Computed values

| Compound | Space group | Theory | Result |
|---|---|---|---|
| tetragonal LiMnAs | P4/nmm | r2SCAN+rVV10 | G-modulus 33 GPa; elastic modulus (E) 79 GPa |
| triclinic In₂TaO₅ | P1̄ | r2SCAN | ΔE_f -2.30 eV atom⁻¹ |
| Ir4B | Pm | r2SCAN | ΔE_f 0.09 eV atom⁻¹ |
| triclinic Cs₈Pb₃Sn₂S₄ | P1 | r2SCAN+rVV10 | magnetic moment 0.00 μB per atom |